* amorphous InGaZnO4 of low density (4.75 g/cm³), Zn atom (bonded to 4 O; 3.27 Å from the defect) at interstitial H (charge +1; as a hydroxyl; nearest metals Zn at 2.4 Å, Ga at 2.5 Å, Zn at 2.7 Å, Zn at 3.3 Å and Zn at 3.3 Å): r²SCAN (remark: not checked against measurements; a learned potential made the glass; includes a lasting rearrangement of the glass; without the cell's charged background, about 0.2 eV higher per unit of positive charge; with the core hole its sign may differ) initial-state Zn 1s core-level shift (CLS) from the mean Zn binding energy in the defect-free film -0.66 eV, Zn 1s binding energy shift without final-state effects, relative to the same atom in the absence of the defect 0.22 eV